Calculated properties

the aqueous cleavage of the Si-N bond of Si(NH2)2F-NHSiH3 (a cluster model of silicon nitride) by HF2⁻, 2 further explicit waters, etchant at 1 mol/L, associative path by ωB97M-V/C-PCM//B3LYP-D4 (remark: this method missed its lab check; the change with temperature is unreliable; probably overstates the barrier, as another protonated group would leave first; ωB97M-V's Si-N barriers are far below those from measured etch rates) => lg(k/s⁻¹) per bond from Eyring theory at 80 °C and c(etchant) = 1 mol/L 3.9
Mg-Si co-doped wurtzite GaN with 25% Mg and 25% Si on the cation sites, 0 GPa, Ga<sub>24</sub>Mg<sub>12</sub>Si<sub>12</sub>N<sub>48</sub> quasirandom supercell, single configuration by r²SCAN+rVV10 => unit-cell volume per cation site 22.00 Å^3, c/a lattice parameter ratio 1.610, average internal parameter u 0.3792
a-SiO<sub>2</sub> with an OH site density of 4.1 sites/nm², full inhibitor layer of methanesulfonic acid (bound by MeSO3H + OH* → CH3SO3* + H2O), A = 1.45 nm², θ = 3.4 molecules nm⁻² by optB88-vdW//r²SCAN+rVV10 (remark: r2SCAN+rVV10 missed its lab check on layers' densities and losses; one patch of a glass that a learned potential made; the slab has a lower form) => average energy change of the reaction per molecule -0.28 eV, re-adsorption reaction energy of the least strongly bound molecule -0.23 eV
yttrium-doped ZrO<sub>2</sub>, monoclinic P21/c polymorph, 6.25% cation-site substitution, 1.56% of O sites vacant as compensation, Zr<sub>30</sub>Y<sub>2</sub>O<sub>63</sub> SQS supercell, one configuration, matched to the polar phase's (111) plane at +3% biaxial strain, own lowest-energy orientation by r²SCAN+rVV10 => density (ρ) 5.851 g/cm3, effective polar vibrational mode frequency 333 cm^-1
a 6-atom Rh cluster on bare α-MoO3(010), lowest form found, unreacted with the surface by r²SCAN+rVV10 (remark: this method missed its lab check; an atom lies within the surface) => detachment energy of one atom to an isolated adatom 0.36 eV
pristine surface of amorphous InGaZnO<sub>4</sub>, C atom (in C3H9Si; bonded to 3 H and Si; one of 3 alike) of reacted SiMe3Cl (split into C3H9Si (on O) and Cl (on Zn)), 0.86 nm⁻² coverage by HSE06 ΔSCF on r²SCAN+rVV10 geometries (remark: its lab check passed, but had no case like this; one small patch, and a learned potential made the glass; other products may be lower) => binding energy E<sub>b</sub> of the carbon 1s level with respect to the vacuum level of the surface without adsorbates (calibrated to one measured line) 290.30 eV
AlMe2Cl adsorbed on zinc-blende ZnS(110), with one H2S for each top Zn, a third of them split into SH and H, molecularly adsorbed at 0.82 per nm² by r²SCAN+rVV10 (remark: not checked against measurements; counts from the monomer, though the vapour can be largely dimers) => ΔE<sub>ads</sub> (negative means binding) -1.31 eV
neutral Co atom interacting with a neutral Au atom in vacuum, lowest state found, referenced to the free atoms by scalar-relativistic LDA (remark: not checked against measurements) => energy relative to the separated atoms at R = 1.4 Å 22.49 eV, energy relative to the separated atoms at R = 1.5 Å 12.88 eV, energy relative to the separated atoms at R = 1.6 Å 6.721 eV, energy relative to the separated atoms at R = 1.8 Å 0.290 eV, energy relative to the separated atoms at R = 2 Å -2.293 eV, energy relative to the separated atoms at R = 2.2 Å -3.058 eV
the reactant complex of the gas-phase insertion WH2Cp2 + SiH2 → WH(SiH3)Cp2, singlet by r²SCAN-D4//ωB97X-D3(BJ) (remark: not checked against measurements) => relative enthalpy ΔH at 298 K (isolated reactants taken as zero) -113.9 kJ mol⁻¹
adsorbed layer of N atoms on Al/Co-terminated CoAl(110), surface cell area 0.91 nm² by rev-vdW-DF2 (remark: not checked against measurements; the surface itself rearranges) => average formation energy per adsorbate at a coverage of 11.0 nm⁻², relative to gas-phase N<sub>2</sub> -0.29 eV, average formation energy per adsorbate at a coverage of 13.2 nm⁻², relative to gas-phase N<sub>2</sub> -0.17 eV
amorphous indium-zinc oxide (1:5 In:Zn), O atom (bonded to 3 In; 2.70 Å from the defect) at interstitial H (charge +1; as a hydroxyl; nearest metals Zn at 2.4 Å, In at 2.8 Å, Zn at 2.8 Å, Zn at 2.8 Å and In at 2.9 Å) by r2SCAN (remark: such values missed their lab check; a learned potential made the glass; includes a lasting rearrangement of the glass; the sign means little, as η is near 1) => electric quadrupole coupling constant C_Q of the O-17 nucleus 3.93 MHz, electric-field-gradient (EFG) asymmetry η 0.99
Si<sub>0.5</sub>Ge<sub>0.5</sub>(100)-p(2×2) (clean, asymmetric-dimer model), N atom (in C4H12NSi; bonded to 2 C and Si, and to Si of the surface) of reacted SiMe2(NMe2)2 (split into C4H12NSi (on Ge and Si) and C2H6N (on Si)), 0.82 nm⁻² coverage by PBEsol ΔSCF on r²SCAN+rVV10 geometries (remark: its lab check passed, but had no case like this; one random arrangement of the alloy; other products may be lower) => binding energy E<sub>b</sub> of the nitrogen 1s level with respect to the vacuum level of the surface without adsorbates (calibrated to one measured line) 405.15 eV
pristine tungsten (110) substrate, O atom (bonded to C, and to W of the surface) of intact adsorbed CO2, 0.88 nm⁻² coverage by r²SCAN ΔSCF on r²SCAN+rVV10 geometries (remark: not checked against measurements; at best metastable, as a reacted form is lower) => ΔE<sub>B</sub>(O 1s) relative to C-bonded O in CO<sub>2</sub> gas with the surface's pre-adsorption work function added -5.87 eV, initial-state part of BE(O 1s) + Φ(adsorbate-free surface) − BE(1s of C-bonded O in CO<sub>2</sub> gas) -0.99 eV, final-state contribution to the O 1s core-level shift relative to O bonded to C in gas-phase CO<sub>2</sub>, with the work function of the adsorbate-free surface added -4.88 eV
P in place of one Si atom 5.4 Å below the Si-terminated C49-TiSi2(021) surface, axes a < c < b by rev-vdW-DF2 (remark: the real surface would probably be partly covered by its own adatoms) => height of P relative to the top atomic plane of the clean surface -5.39 angstrom, distance of P from the ideal lattice position 0.12 angstrom, nearest P–Si separation 2.37 angstrom, nearest P–Ti separation 2.55 angstrom, QTAIM charge of P -1.32 e, maximum displacement of the host atoms 0.13 angstrom
gas-phase reaction CH2CHCHCCH2 → CH2CCHCCH + H2 by rev-vdW-DF2//PBE0-D3(BJ) (remark: the same calculation in ωB97M-V missed its lab check on main-group barriers) => enthalpy of activation at 298 K for a single step 312.1 kJ mol⁻¹
transfer of NO from adsorbed Mo(NO) to the Mo(321) surface, leaving a Mo adatom by harmonic transition-state theory on optB88-vdW//rev-vdW-DF2 (remark: the same calculation in rev-vdW-DF2 missed its lab check on barriers; a ligand is bound by another atom than usual) => log10 k<sub>fwd</sub> (s⁻¹) at 200 °C 6.5, log10 k<sub>fwd</sub> (s⁻¹) at 300 °C 7.6, log10 k<sub>fwd</sub> (s⁻¹) at 400 °C 8.4
the gas-phase ligand exchange SiH3N(CH3)2 + SiH2Cl2 → SiH3Cl + SiH2ClN(CH3)2 by ωB97X-D3(BJ) => ΔS‡(298 K, 1 bar) relative to separated reactants on the singlet surface -197.6 J/(mol K), ΔE<sub>ZPE</sub> (singlet TS minus separated reactants) 11.1 kJ mol⁻¹
baddeleyite-type hafnium(IV) oxide, Os-for-Hf substitution, μ<sub>tot</sub>(q = -1) = 1 μB, μ<sub>tot</sub>(q = -2) = 0 μB by HSE06 (remark: the host also self-traps holes; such energies were too low in their lab check) => vertical optical emission energy, defect to valence band, charge -2 before capture 3.46 eV, vertical excitation energy from the VBM to the defect level, initial charge state -1 5.61 eV
the reaction TiBr3* → TiBr2* + Br* on Si-terminated TiSi(210) (axes b < c < a) by rev-vdW-DF2 => length of the breaking Ti-Br bond in the transition state 3.28 angstrom, magnitude of the imaginary vibrational wavenumber at the saddle point, slab kept rigid 47 cm^-1, net charge on the adsorbate at the saddle point (Bader partitioning) -0.56 e, zero-point energy contribution to the forward activation barrier -0.01 eV
the third transition state in the aqueous oxidation of the Si-Si bond of Si(SiH3)2F-SiH3 (a cluster model of silicon) by HO2⁻, 3 further explicit waters, etchant at 1 mol/L, multistep oxidation; at this point: Si-O forms and Si-O breaks by B3LYP-D4/C-PCM => Si–Si distance to the leaving group 2.334 angstrom, absolute value of the imaginary frequency 34 cm^-1, r(Si–O, forming) 2.776 angstrom, ∠(forming bond, bond to LG) 46 °
beta-trisilicon tetranitride, B-Ti pair (B<sub>Si</sub>–Ti<sub>Si</sub>), Cs geometry, charge q = -1 by PBEsol at r²SCAN's lattice => average B–N bond length over 3 bonds to the defect B 1.583 angstrom
GeSi3 (space group P-4m2), Y on Si's site, an ordered alloy, on the 2g site with 2 Si + 2 Ge neighbours at a mean 2.38 Å by DD-RSH-CAM => d<sub>min</sub>(Y–Ge), q = +1 2.70 angstrom, displacement of Y from the lattice site in charge state +1 0.97 angstrom, d<sub>min</sub>(Y–Si), q = 0 2.64 angstrom, displacement of Y from the lattice site in charge state 0 1.42 angstrom, d<sub>min</sub>(Y–Si), q = -1 2.78 angstrom, displacement of Y from the lattice site in charge state -1 0.97 angstrom
reaction CCl<sub>2</sub>Br(g) + e⁻ → CClBr⁺(g) + Cl⁻(g) + e⁻ by PBE0-D3(BJ)//ωB97X-D3(BJ) (remark: not checked against measurements) => reaction threshold energy from thermochemistry at 0 K 8.41 eV
amorphous oxide with a metal composition of In:Ga:Zn = 1:1:4, O atom (bonded to 4 Zn; 3.55 Å from the defect) at an O vacancy holding two H (charge +2; as one H on metal and a hydroxyl; the missing O was bonded to 4 Zn; nearest metals Zn at 2.0 Å, Zn at 2.3 Å, Zn at 2.3 Å, Zn at 2.3 Å and Zn at 3.5 Å) by LAK on r²SCAN geometries (remark: such values missed their lab check; a learned potential made the glass) => electric quadrupole coupling constant C_Q of the O-17 nucleus 0.67 MHz
Hf2Ni2Sn (space group P4/mbm), r2SCAN structure by r²SCAN + spin-orbit coupling + Boltzmann transport with a constant mean free path (remark: the same calculation in r2SCAN missed its lab check; so anisotropic that a polycrystal's value can lie far from the mean) => apparent carrier concentration from the magnitude of the mean Hall coefficient at 295 K 1.70 ×10²² cm⁻³, μ<sub>Hall</sub>/ℓ (T = 295 K, MFP ℓ in nm) 2.13 cm² V⁻¹ s⁻¹
(323) twin boundary in C11b-structured WSi<sub>2</sub> by r2SCAN (remark: not checked against measurements) => work of separation per unit area 3.55 J/m2
Al solute at the fcc Ir Σ3 (112)[1-10] STGB, Ir-site substitution, solute areal density 1.38 nm⁻² by PBEsol + spin-orbit coupling + Landauer transport (remark: the same calculation in r2SCAN missed its lab check on pure metals' clean boundaries; may not be converged) => excess specific resistance relative to the clean boundary 0.067 fΩ m², areal resistance 0.669 fΩ m², average probability of electron reflection 56.0 %, Landauer G/A 0.8370 ×10¹⁵ S/m²
gas-phase reaction [V(OH)4]2 → 2 V(OH)4 by a collision-limit estimate on r²SCAN-D4//PBE0-D3(BJ) (remark: not checked against measurements; a ground state's spin is unsure) => log10 k<sub>∞</sub> (s⁻¹), upper bound, 200 °C 9.6, log10 k<sub>∞</sub> (s⁻¹), upper bound, 300 °C 11.5, log10 k<sub>∞</sub> (s⁻¹), upper bound, 400 °C 12.9
nickel monoaluminide (NiAl) (space group No. 221), ruthenium on a nickel site at an antiphase domain boundary lying on (110), displacement vector 1/2[1-11], after lateral displacement from the ideal structure by r2SCAN (remark: not checked against measurements) => segregation energy at the site closest to the fault plane (negative = bound) 0.188 eV, minimum segregation energy among sites near the fault, negative if attractive -0.044 eV
gas-phase oxidative addition of SiH<sub>2</sub>Cl<sub>2</sub> to Rh(acac) to give Rh(SiH<sub>2</sub>Cl)(acac)Cl, acac: acetylacetonate by r²SCAN-D4//ωB97X-D3(BJ) (remark: the same calculation in ωB97M-V missed its lab check on activation energies; a ground state's spin is unsure) => TS enthalpy at 298 K relative to separated reactants (singlet pathway, step 2 of 2) -195.6 kJ mol⁻¹
Mg/Ta-substituted SrTiO<sub>3</sub> in the perovskite structure (1 Ti-site Mg and 2 Ti-site Ta per 8 f.u.), lowest-energy configuration found, zero stress, space group P1, pseudocubic axes a ≤ b ≤ c, single-domain response at 0 K and constant strain by PBEsol (remark: the same calculation in r2SCAN+rVV10 missed its lab check; the cell is polar, so this may be a frozen ferroelectric's response; its symmetry isn't settled; omits the quantum motion that keeps real SrTiO3 non-polar) => lowest principal static k-value 60.2, intermediate principal static dielectric constant 237, maximum principal static relative permittivity 293
an extra Rh atom in amorphous Zr41Si11N48, relaxed from the largest voids, mean over sites by PBEsol on r²SCAN geometries (remark: the same calculation in r2SCAN missed its lab check; a learned potential made the glass; single hops understate the barrier to diffusion) => single-hop diffusion barrier, easiest hop 1.04 eV, transition-state solution energy for the easiest hop, relative to bulk rhodium 0.80 eV